Computed values

With r2SCAN, we obtain for Mg2CuAu4 [#139] an electric field gradient V_zz at Au of 23.5 ×10²¹ V/m², a η_Q(Au) of 0.55, an Au NQCC (absolute value) of 311 MHz and a highest Au NQR frequency of 163 MHz.

Calculations on a RuB2(001) [Pmmn]/NbAs(001) [I41md] junction with r2SCAN+rVV10 (remark: the work of separation and contact potential missed their lab checks) yield a work of separation of 2.52 J/m2 and a contact potential across the interface of -0.74 eV.

In the lab, LiF (Fm-3m) shows a longitudinal speed of sound of 7.16 km/s, a transverse speed of sound of 4.31 km/s and a Debye temperature of 735 K (rocksalt, calorimetric, low-temperature limit). Calculations on griceite (lithium fluoride) with LAK yield a longitudinal sound velocity of 7.53 km s⁻¹, a transverse acoustic velocity of 4.57 km s⁻¹ and a T_Debye of 751 K.

With r2SCAN, we obtain for NbFeRuPt [Pmmm] an electric field gradient V_zz at Pt of 10.1 ×10²¹ V/m² and a η_Q(Pt) of 0.38.

With r2SCAN, we obtain for V4CrAl3 [#47] an E above hull of 81 meV atom⁻¹.

With r2SCAN+rVV10, we obtain for CaLa2SnO [#123] (remark: metallic, and in good metals electrons carry most of the heat) a Pugh's ratio B/G of 2.02, a longitudinal wave velocity of 4.37 km s⁻¹, a transverse sound velocity of 2.39 km s⁻¹, a mean sound velocity v_m of 2.66 km s⁻¹, a T_Debye of 272 K and a lower limit of lattice thermal conductivity of 0.60 W/mK.

With r2SCAN, we obtain for Mg2MoO4(SeO3) [P21] a root-mean-square displacement of Mg along one axis at 0 K of 0.053 Å, a root-mean-square displacement of Mo along one axis at 0 K of 0.037 Å, a root-mean-square displacement of Se along one axis at 0 K of 0.039 Å and a root-mean-square displacement of O along one axis at 0 K of 0.064 Å.

Calculations on antisite rhodium on the sodium sublattice in NaRhZrO4 [#74] (in the growth that favours it most) with r2SCAN with HSE06 band edges (remark: further charges may be stable) yield a defect formation energy of the +1 charge state for E_F at the valence band edge of 0.44 eV.

With r2SCAN, we obtain for the 193Ir Mössbauer resonance in Y2Fe2Rh2IrB4 [#69] a ΔE_Q(Ir) of 3.46 mm/s, an electric field gradient V_zz at Ir of 22.5 ×10²¹ V/m² and a η_Q(Ir) of 0.02.

Calculations on MgCo2Si [#123] with r2SCAN + SOC yield a cobalt orbital moment m_orb for S ∥ c of 0.019 μB and a Co orbital moment for magnetization along the a axis of 0.032 μB.

With r2SCAN, we obtain for Cr2AlB2 [Cmmm] a Cr-3d N(E_F) per eV per Cr atom of 0.29, an Al-3p N(E_F) per eV per Al atom of 0.016 and a B-2p N(E_F) per eV per B atom of 0.021.

With r2SCAN shifted to the HSE06 gap, we obtain for BaRuO4F [P-1] a static refractive index n(0) of 2.04, a high-frequency dielectric constant of 4.17, a RI at 589 nm of 2.07, an optical anisotropy Δn in the long-wavelength limit of 0.129, a birefringence value (Δn) at λ = 589 nm of 0.367 and a threshold energy for direct absorption of 1 per micrometer of 1.87 eV.

With r2SCAN + SOC, we obtain for holes in RbCdAuS2 [Pcca] a (PF/τ)_max (600 K) of 13 ×10¹⁰ W/(m K² s).

Calculations on Co3Ni7 [C2/m] with r2SCAN + SOC yield a MAE density of 0.60 MJ/m³, a magnetocrystalline anisotropy energy of 0.040 meV per magnetic atom, an anisotropy field B_a of 1.3 T, a hardness parameter κ of 0.73 and an upper limit of the energy product of 278 kJ/m³.

With r2SCAN, we obtain for CaIr2GeSi [#107] an electric field gradient V_zz at Ir of -5.44 ×10²¹ V/m² and a η_Q(Ir) of 0.70.

With HSE06 + SOC, we obtain for the In0.125Al0.375Ga0.5N/GaN interface grown on GaN(0001) (remark: the electron barrier from the first layer into the second missed its lab check) a computed band gap of the first layer of 3.436 eV.

With r2SCAN+rVV10, we obtain for MnTeS2 [#10] an electronic DOS g(E_F) of 0.17 per eV per atom and a γ_band of 1.64 mJ/(mol K²).

Calculations on a PtIn2/AlN(10-10) stack with r2SCAN yield an interfacial energy of 2.20 J/m2.

With r2SCAN, we obtain for Y2RuIr [P4/mmm] an electric field gradient V_zz at Ir of -7.00 ×10²¹ V/m², a η_Q(Ir) of 0.00, an Ir NQCC (absolute value) of 138 MHz and a highest Ir NQR frequency of 69.0 MHz.

Calculations on a boron vacancy defect in Sr3(BO3)P [#194] with HSE06 (remark: further charges may be stable) yield an E(+/-) - E_VBM of 0.45 eV and an E(-/2-) - E_VBM of 1.28 eV.

With HSE06, we obtain for a random solid solution of CuIn0.25B0.75Se2 [#122] a computed bowing parameter b of the energy gap of 2.40 eV.

With r2SCAN, we obtain for the 193Ir Mössbauer resonance in SrIrSn3 [#107] a ΔE_Q(Ir) of -0.02 mm/s.

Calculations on electrons in Sr3B6O11F2 [P21] with r2SCAN + SOC yield a S (600 K, doping 1e+21 cm⁻³) of -39 μV K⁻¹.

Calculations on fluorine on the oxygen site in Mg3ZnO4 [#8] (site 2a at 0.3 0 0.3, in the growth that favours it most) with r2SCAN with HSE06 band edges (remark: further charges may be stable) yield a defect formation energy of the -1 charge state for E_F at the valence band edge of 6.35 eV.

Calculations on Rb2KHg3F12 [#2] with r2SCAN shifted to the HSE06 gap yield a refractive index (589 nm, 32° from c) of 0.92, a principal refractive index at 589 nm (28° from a) of 1.46 and a 589 nm refractive index along an indicatrix axis inclined at 44° to b of 1.57.

With HSE06 + SOC, we obtain for AsTeSe2 [#1] an intrinsic Seebeck coefficient at 600 K of -154 μV K⁻¹.

Calculations on L10 Ni2FeGa with r2SCAN + SOC yield a MAE density of -0.87 MJ/m³ and a magnetocrystalline anisotropy energy of -0.085 meV per magnetic atom.

With r2SCAN + SOC, we obtain for Fe2Rh4GaAl [#123] a rhodium orbital moment m_orb for S ∥ c of 0.032 μB and a Rh orbital magnetic moment (spin quantization axis along [110]) of 0.033 μB.

With r2SCAN + SOC, we obtain for ScCo2As2 [#129] a Sc orbital moment for magnetization along the a axis of -0.005 μB.

Calculations on Ba2NiIn [#8] with r2SCAN+rVV10 yield an In NQCC (absolute value) of 187 MHz and a highest In NQR frequency of 28.6 MHz.

Calculations on the 197Au Mössbauer resonance in YPdAu2 [#59] with r2SCAN yield a ΔE_Q(Au) of -0.97 mm/s, an electric field gradient V_zz at Au of -9.13 ×10²¹ V/m² and a η_Q(Au) of 0.06.

With r2SCAN, we obtain for α-silver metavanadate a root-mean-square displacement of Ag along one axis at 298 K of 0.167 Å, a root-mean-square displacement of V along one axis at 298 K of 0.132 Å and a root-mean-square displacement of O along one axis at 298 K of 0.163 Å.